Simulation summary

At the MACE-MPA-0 (machine-learned potential) level, ordered Na0.5Li0.5S (P63/mmc) shows a ΔE relative to the P3m1 ordered structure (50% unlike pairs) of 27.23 meV per atom. At the MACE-MPA-0+D3(BJ) (machine-learned potential) level, TiSi3O8 (P-3m1) (P3m1-type order, 20% pairs of dissimilar atoms) shows a ΔE relative to the P3m1 ordered structure (50% unlike pairs) of 6.431 meV per atom. At the PBEsol level, ordered Na0.5Li0.5Se (P63/mmc) shows a ΔE relative to the P3m1 ordered structure (50% unlike pairs) of -6.700 meV per atom.